Ir(111)-(2×2) with 0.25 ML of O in fcc sites, surface Ir atom (bonded to 9 Ir, and to Cl of the adsorbate; 1.2 Å below the adsorbate-free surface's top heavy atom; one of 3 alike) beside reacted Si2Cl6 (split into Cl2Si (on Ir and O), Cl3OSi (with O from the slab, on Ir) and Cl (on Ir)), adsorbed at a surface density of 0.98 × 10¹⁴ per cm² / r²SCAN+rVV10 (remark: other products may be lower) / shortest Ir–Ir bond length 2.69 Å / largest bond length d(Ir–Ir) 2.76 Å / Ir(surface)-Cl(adsorbate) bond distance 2.45 Å